Relaxed structures from a DFT study of interstitial F at the P core of the 30° Shockley partial in InP (F-43m)

They can include metastable forms and reference structures, such as a clean host or a free molecule. Learned potentials proposed many of the starting structures, and made any amorphous part.

The defect in the dipole's cell (FIn288P288, charge -1), relaxed in r2SCAN:
577
Lattice="22.3452 -20.4671 0.9988 21.172 20.4671 -0.9253 0 0 16.707" pbc="T T T"
P 13.005 9.789 -0.411
In 27.548 7.217 -0.253
P 27.513 9.772 -0.252
In 15.433 10.629 -0.278
In 29.909 10.643 -0.334
P 17.889 6.379 -0.234
P 25.141 6.372 -0.195
In 20.306 7.221 -0.195
P 20.283 9.778 -0.206
In 22.696 10.626 -0.199
P 15.467 13.192 -0.249
P 22.699 13.183 -0.156
In 17.892 14.042 -0.168
In 25.105 14.035 -0.189
In 25.215 3.816 -0.138
P 17.966 16.6 -0.072
P 25.128 16.589 -0.101
In 20.391 17.469 -0.046
In 27.995 -2.98 0.23
In 13.527 -2.97 0.26
P 32.977 -3.739 0.367
In 11.176 -6.56 0.485
In 32.95 -6.319 0.481
P 11.226 -4.05 0.492
P 8.737 -7.286 0.631
In 6.346 -3.004 0.76
In 35.419 -2.927 0.852
P 6.371 -0.447 0.941
In 4.046 0.467 1.024
P 42.959 -0.44 1.117
In 40.567 0.424 1.177
P 35.624 -0.395 1.286
P 4.403 3.004 1.256
In 6.861 3.824 1.319
P 6.922 6.385 1.428
In 35.927 3.884 1.521
P 35.971 6.435 1.561
In 9.36 7.204 1.612
P 9.959 -0.642 1.661
P 11.885 2.914 1.702
P 33.522 3.126 1.691
In 31.146 7.287 1.707
P 31.13 9.832 1.738
In 11.795 10.672 1.66
In 14.29 3.822 1.827
P 14.241 6.382 1.755
P 28.762 6.385 1.83
In 16.665 7.225 1.844
P 16.653 9.784 1.821
In 26.311 10.626 1.844
P 19.175 2.973 1.943
In 28.825 3.825 1.888
P 21.521 6.373 1.9
In 23.932 7.221 1.893
P 23.903 9.777 1.886
In 19.073 10.631 1.881
P 19.093 13.19 1.923
P 26.305 13.18 1.884
In 21.508 14.044 1.943
P 31.264 -0.453 1.977
In 12.268 0.383 2.021
P 26.425 2.968 1.955
In 21.587 3.817 1.962
P 21.567 16.602 2.039
In 23.98 17.469 2.016
P 16.903 -0.428 2.132
P 24.174 -0.443 2.101
In 19.308 0.42 2.104
In 26.573 0.414 2.067
P 19.53 -17.483 2.303
In 21.938 -16.619 2.257
P 22.007 -14.061 2.339
In 24.424 -13.212 2.346
In 21.994 -6.393 2.333
P 21.926 -3.839 2.252
In 17.083 -2.978 2.28
In 24.339 -2.994 2.263
In 33.51 0.659 2.334
In 17.202 -13.194 2.399
P 24.446 -10.651 2.372
P 17.203 -10.64 2.425
In 19.611 -9.794 2.374
In 26.867 -9.808 2.418
P 19.583 -7.239 2.35
P 26.856 -7.248 2.382
In 14.744 -6.391 2.432
P 14.689 -3.837 2.37
P 29.232 -3.838 2.352
In 31.652 -2.951 2.392
In 29.278 -6.395 2.457
In 9.963 -3.108 2.48
P 31.727 -10.685 2.558
In 12.375 -9.819 2.568
P 12.355 -7.272 2.608
P 34.164 -7.218 2.597
In 7.534 -6.434 2.729
In 36.599 -6.399 2.828
P 7.558 -3.887 2.797
P 36.661 -3.839 2.922
In 7.824 0.417 2.859
In 39.11 -3.008 3.025
P 2.965 -0.44 3.133
In 0.582 0.435 3.182
P 39.375 -0.459 3.25
In 36.984 0.373 3.357
P 8.133 2.927 3.394
P 37.1 2.958 3.575
In 10.596 3.713 3.736
P 10.584 6.304 3.72
In 34.775 7.267 3.666
In 32.379 3.985 3.807
P 32.345 6.513 3.798
In 12.998 7.21 3.827
P 13.006 9.786 3.768
In 29.925 10.662 3.838
P 17.886 6.373 3.945
In 27.555 7.237 3.919
P 27.524 9.792 3.923
In 15.431 10.636 3.9
P 15.458 13.2 3.929
P 15.52 2.969 3.954
P 30.034 2.967 3.964
In 17.944 3.814 4.017
In 25.213 3.821 4.034
P 25.15 6.378 3.978
In 20.305 7.221 3.983
P 20.287 9.78 3.97
In 22.701 10.633 3.978
P 22.718 13.193 4.02
In 17.884 14.042 4.014
In 25.128 14.053 3.988
In 30.121 0.387 4.104
P 22.811 2.969 4.057
P 17.95 16.6 4.12
P 25.195 16.613 4.074
In 20.373 17.466 4.139
P 27.73 -0.451 4.193
P 20.566 -0.437 4.177
In 15.648 0.418 4.203
In 22.962 0.416 4.173
P 23.13 -17.474 4.344
In 20.711 -2.988 4.331
P 13.212 -0.434 4.294
In 18.319 -16.63 4.401
In 25.554 -16.614 4.353
P 25.63 -14.055 4.44
In 20.799 -13.211 4.433
P 23.207 -7.244 4.43
In 18.373 -6.392 4.439
P 18.31 -3.839 4.359
P 25.562 -3.847 4.371
In 13.476 -2.981 4.45
In 27.981 -2.994 4.414
P 18.39 -14.066 4.475
In 28.058 -13.215 4.509
P 20.813 -10.65 4.461
P 28.092 -10.65 4.518
In 16 -9.795 4.521
In 23.228 -9.802 4.457
P 15.971 -7.244 4.503
In 25.627 -6.403 4.459
P 32.99 -3.729 4.541
P 13.603 -10.658 4.622
In 30.52 -9.798 4.627
P 30.533 -7.223 4.564
In 11.116 -6.36 4.672
In 32.953 -6.313 4.656
P 11.062 -3.775 4.688
P 8.732 -7.254 4.81
In 6.44 -2.994 4.932
In 35.458 -2.97 5.022
P 6.741 -0.438 5.064
In 33.593 0.653 5.132
In 4.3 0.421 5.164
P 42.894 -0.443 5.32
In 40.503 0.426 5.386
P 4.448 2.98 5.422
P 35.839 -0.472 5.488
In 6.892 3.804 5.486
P 6.935 6.372 5.592
In 35.953 3.894 5.68
P 35.978 6.443 5.743
In 9.368 7.198 5.781
In 11.795 10.673 5.835
P 11.841 2.888 5.916
P 33.565 3.103 5.864
P 14.229 6.36 5.938
In 31.139 7.298 5.904
P 31.128 9.84 5.918
In 14.272 3.792 6.021
In 28.812 3.831 6.03
P 28.756 6.39 6.002
In 16.655 7.216 6.021
P 16.651 9.778 5.995
In 26.312 10.624 6.021
P 19.188 2.976 6.117
P 26.415 2.97 6.128
In 21.599 3.821 6.138
P 21.527 6.376 6.075
In 23.938 7.222 6.066
P 23.904 9.777 6.062
In 19.073 10.627 6.056
P 19.1 13.187 6.095
P 26.302 13.177 6.069
In 21.516 14.047 6.115
P 16.971 -0.436 6.247
P 31.468 -0.382 6.18
In 19.362 0.424 6.247
P 21.586 16.605 6.205
In 24.002 17.481 6.178
P 24.141 -0.446 6.288
In 26.532 0.415 6.265
In 21.927 -16.618 6.439
P 21.92 -3.838 6.435
In 17.097 -2.987 6.437
In 24.332 -2.995 6.443
P 19.515 -17.481 6.481
P 22.003 -14.059 6.517
In 24.419 -13.203 6.526
P 24.447 -10.644 6.548
P 19.579 -7.236 6.533
In 21.99 -6.393 6.513
P 14.708 -3.857 6.513
P 29.258 -3.814 6.525
In 12.102 0.391 6.504
In 17.208 -13.188 6.575
P 17.202 -10.634 6.607
In 19.611 -9.791 6.554
In 26.871 -9.801 6.597
P 26.866 -7.238 6.558
In 14.757 -6.409 6.594
In 29.289 -6.377 6.631
In 31.681 -2.906 6.567
P 31.73 -10.689 6.731
In 12.376 -9.827 6.704
P 12.362 -7.281 6.697
P 34.161 -7.218 6.774
In 7.529 -6.438 6.922
In 9.929 -3.106 6.916
In 36.596 -6.403 7.017
P 7.525 -3.895 7.029
P 36.648 -3.845 7.129
In 39.088 -2.994 7.212
P 3.044 -0.427 7.237
In 0.643 0.432 7.305
In 7.657 0.42 7.34
P 39.309 -0.442 7.469
In 36.919 0.453 7.609
P 8.095 2.952 7.599
P 9.947 -0.633 7.715
P 37.1 3.008 7.764
In 34.762 7.281 7.843
In 10.567 3.73 7.948
P 10.577 6.317 7.901
P 13.007 9.79 7.943
In 32.364 3.903 7.955
P 32.352 6.456 7.964
In 12.995 7.214 8.005
In 29.91 10.646 8.019
P 15.556 2.978 8.132
P 29.997 3 8.128
P 17.897 6.39 8.12
In 27.549 7.22 8.1
P 20.289 9.785 8.147
P 27.515 9.775 8.102
In 15.435 10.631 8.076
P 15.469 13.193 8.105
In 30.174 0.453 8.209
P 22.81 2.968 8.238
In 17.966 3.837 8.19
In 25.216 3.818 8.216
P 25.143 6.374 8.158
In 20.315 7.229 8.159
In 22.703 10.634 8.154
P 22.71 13.191 8.199
In 17.893 14.043 8.185
In 25.118 14.05 8.168
P 27.779 -0.435 8.337
P 17.968 16.6 8.281
P 25.156 16.603 8.258
In 20.394 17.469 8.306
P 13.536 -0.479 8.428
P 20.535 -0.432 8.375
In 15.866 0.44 8.356
In 22.938 0.413 8.366
P 23.146 -17.475 8.51
In 25.572 -16.623 8.515
P 18.293 -3.832 8.544
P 25.574 -3.838 8.544
In 20.698 -2.984 8.511
In 18.331 -16.618 8.586
P 25.637 -14.062 8.605
In 20.802 -13.205 8.612
P 20.819 -10.646 8.637
In 23.232 -9.797 8.634
P 23.214 -7.24 8.606
In 18.361 -6.388 8.619
In 25.633 -6.395 8.633
In 13.547 -3.03 8.626
In 27.994 -2.979 8.583
P 18.394 -14.058 8.654
In 28.068 -13.23 8.678
P 28.094 -10.66 8.691
In 15.985 -9.794 8.701
P 15.955 -7.239 8.69
P 30.529 -7.225 8.739
P 32.976 -3.739 8.72
P 13.575 -10.63 8.802
In 30.518 -9.799 8.797
In 11.181 -6.567 8.838
In 32.949 -6.319 8.834
P 11.231 -4.057 8.848
P 8.74 -7.282 8.985
In 6.368 -2.942 9.129
In 35.417 -2.927 9.204
P 6.523 -0.412 9.445
In 4.166 0.438 9.391
P 42.961 -0.439 9.463
In 40.569 0.425 9.526
P 35.619 -0.395 9.637
P 4.418 2.995 9.611
In 6.871 3.807 9.683
P 6.928 6.377 9.781
P 10.052 -0.657 9.947
In 35.926 3.886 9.875
P 35.97 6.437 9.914
P 33.521 3.127 10.045
In 9.36 7.214 9.959
In 11.796 10.676 10.013
P 11.892 2.916 10.074
P 14.247 6.384 10.11
In 31.146 7.287 10.059
P 31.131 9.832 10.09
In 14.296 3.823 10.189
In 28.825 3.825 10.242
P 28.762 6.385 10.183
In 16.669 7.228 10.199
In 23.937 7.225 10.247
P 16.656 9.788 10.175
P 23.907 9.781 10.24
In 19.076 10.634 10.234
In 26.316 10.631 10.198
P 26.314 13.186 10.24
P 31.262 -0.453 10.33
P 19.183 2.977 10.299
P 26.425 2.969 10.308
In 21.594 3.822 10.317
P 21.526 6.378 10.255
P 19.096 13.192 10.276
In 21.511 14.047 10.294
In 26.572 0.415 10.42
P 21.571 16.603 10.391
In 23.984 17.474 10.365
P 16.952 -0.424 10.512
P 24.172 -0.441 10.454
In 12.29 0.395 10.463
In 19.347 0.426 10.47
In 21.941 -16.62 10.61
P 21.926 -3.836 10.606
In 17.098 -2.978 10.637
In 24.339 -2.993 10.616
P 19.532 -17.481 10.655
P 22.008 -14.061 10.691
In 24.426 -13.212 10.697
P 24.446 -10.651 10.724
In 19.61 -9.793 10.727
P 19.582 -7.238 10.704
P 26.856 -7.248 10.734
In 21.993 -6.391 10.686
P 14.708 -3.85 10.742
P 29.231 -3.837 10.705
In 31.651 -2.95 10.744
In 33.507 0.66 10.687
In 17.201 -13.193 10.752
P 17.202 -10.639 10.778
In 26.868 -9.809 10.769
In 14.753 -6.403 10.792
In 29.278 -6.395 10.809
In 9.985 -3.091 10.844
P 31.727 -10.676 10.906
In 12.376 -9.817 10.923
P 34.165 -7.215 10.95
P 12.358 -7.27 10.966
In 7.543 -6.423 11.085
In 36.6 -6.397 11.18
P 7.577 -3.879 11.152
P 36.661 -3.838 11.274
In 39.109 -3.007 11.375
P 2.968 -0.435 11.461
In 0.587 0.437 11.52
In 8.185 0.421 11.486
P 39.371 -0.458 11.597
In 36.98 0.374 11.707
P 8.158 2.973 11.761
P 37.099 2.958 11.927
In 34.774 7.268 12.021
In 10.598 3.761 12.1
P 10.592 6.343 12.064
P 13.011 9.798 12.121
In 32.379 3.986 12.161
P 32.344 6.514 12.152
In 13.007 7.224 12.18
In 29.928 10.66 12.191
P 15.528 2.974 12.314
P 30.034 2.967 12.317
P 17.888 6.377 12.3
P 25.151 6.379 12.332
In 20.306 7.223 12.338
In 27.556 7.237 12.273
P 20.288 9.781 12.323
P 27.526 9.792 12.277
In 15.435 10.642 12.253
In 22.702 10.634 12.331
P 15.459 13.205 12.282
In 25.127 14.053 12.34
P 22.813 2.97 12.412
In 17.949 3.819 12.372
In 25.215 3.822 12.389
P 22.716 13.192 12.372
In 17.885 14.045 12.366
P 25.191 16.611 12.426
P 27.729 -0.452 12.546
P 20.578 -0.436 12.55
In 22.97 0.418 12.534
In 30.12 0.387 12.458
P 17.947 16.602 12.471
In 20.369 17.467 12.487
In 15.682 0.428 12.575
P 23.135 -17.472 12.696
In 25.561 -16.615 12.7
P 18.316 -3.84 12.719
P 25.562 -3.847 12.725
In 20.716 -2.988 12.689
P 13.273 -0.439 12.658
In 18.319 -16.629 12.752
P 18.39 -14.065 12.828
P 25.633 -14.055 12.79
In 20.799 -13.21 12.785
P 20.813 -10.649 12.814
In 23.228 -9.801 12.808
P 23.207 -7.243 12.783
In 18.375 -6.393 12.795
In 25.627 -6.403 12.811
In 13.484 -2.981 12.815
In 27.981 -2.994 12.768
In 28.062 -13.214 12.856
P 28.093 -10.648 12.869
In 16.001 -9.797 12.878
P 15.974 -7.248 12.865
P 30.533 -7.22 12.917
P 32.99 -3.727 12.894
P 13.603 -10.657 12.978
In 30.52 -9.794 12.978
In 11.12 -6.351 13.031
In 32.954 -6.311 13.009
F 9.972 0.173 13.035
P 11.067 -3.765 13.055
P 8.739 -7.258 13.162
In 6.436 -2.995 13.277
In 35.458 -2.969 13.375
P 6.676 -0.44 13.41
In 4.266 0.434 13.501
In 33.593 0.653 13.485
P 42.884 -0.44 13.654
In 40.495 0.428 13.731
P 35.84 -0.471 13.84
P 4.448 2.989 13.775
In 6.897 3.818 13.842
P 6.935 6.384 13.946
In 35.953 3.894 14.033
P 35.979 6.442 14.096
In 9.369 7.21 14.13
P 11.821 2.936 14.248
P 33.565 3.103 14.218
In 11.796 10.677 14.188
P 14.227 6.353 14.289
In 31.139 7.297 14.259
P 16.649 9.776 14.348
P 31.129 9.838 14.272
In 14.262 3.778 14.381
In 28.813 3.83 14.384
P 21.525 6.374 14.43
P 28.756 6.39 14.356
In 16.65 7.213 14.375
In 23.936 7.219 14.42
P 23.901 9.773 14.416
In 19.07 10.625 14.409
In 26.309 10.618 14.374
P 19.096 13.185 14.448
P 26.296 13.169 14.421
P 31.468 -0.382 14.533
P 19.187 2.974 14.473
P 26.416 2.969 14.482
In 21.597 3.819 14.493
In 21.511 14.045 14.466
In 23.987 17.481 14.522
P 16.969 -0.437 14.626
P 24.145 -0.446 14.648
In 11.714 0.391 14.558
In 19.356 0.423 14.615
In 26.535 0.415 14.621
P 21.575 16.603 14.556
P 19.513 -17.48 14.832
In 21.925 -16.616 14.787
P 21.922 -3.839 14.793
In 17.094 -2.988 14.792
In 24.334 -2.996 14.799
P 22.003 -14.057 14.868
In 17.208 -13.189 14.929
In 24.419 -13.202 14.875
P 24.448 -10.642 14.9
In 19.611 -9.792 14.908
In 26.871 -9.799 14.949
P 19.58 -7.237 14.889
P 26.867 -7.237 14.911
In 21.991 -6.394 14.868
P 14.707 -3.858 14.879
P 29.258 -3.814 14.879
In 31.681 -2.906 14.921
P 17.204 -10.636 14.963
In 14.758 -6.406 14.954
In 29.291 -6.378 14.985
P 31.729 -10.679 15.085
In 12.376 -9.824 15.059
P 12.362 -7.279 15.056
P 34.162 -7.214 15.127
In 7.525 -6.456 15.27
In 9.907 -3.1 15.277
In 36.597 -6.4 15.371
P 7.514 -3.917 15.369
P 36.648 -3.843 15.482
In 39.088 -2.993 15.565
P 2.996 -0.424 15.566
In 0.605 0.435 15.647
In 7.626 0.419 15.618
P 39.312 -0.441 15.822
In 36.92 0.452 15.962
P 8.081 2.944 15.955
P 9.848 -0.652 16.136
P 37.1 3.007 16.117
In 34.762 7.28 16.197
In 10.552 3.737 16.288
In 32.365 3.902 16.309
P 10.57 6.323 16.254
P 32.353 6.456 16.319
In 12.992 7.212 16.353
P 15.543 2.96 16.484
P 29.998 3 16.483
In 17.95 3.822 16.542
P 13.38 -0.452 16.612
In 30.176 0.452 16.563
P 22.809 2.966 16.593
P 20.532 -0.435 16.736
P 27.782 -0.435 16.693
In 15.741 0.403 16.691
In 22.935 0.412 16.724
P 23.137 -17.474 16.862
In 18.331 -16.619 16.939
In 25.563 -16.615 16.859
P 18.29 -3.833 16.899
P 25.576 -3.839 16.899
In 20.695 -2.986 16.867
P 18.395 -14.059 17.008
P 25.634 -14.055 16.958
In 20.802 -13.206 16.965
In 28.065 -13.222 17.028
P 28.093 -10.654 17.046
P 20.82 -10.647 16.991
In 23.234 -9.799 16.988
P 15.955 -7.239 17.047
P 23.215 -7.241 16.96
In 18.361 -6.387 16.974
In 25.634 -6.396 16.987
In 15.985 -9.794 17.056
P 30.53 -7.225 17.095
P 13.576 -10.632 17.155
In 30.519 -9.8 17.155
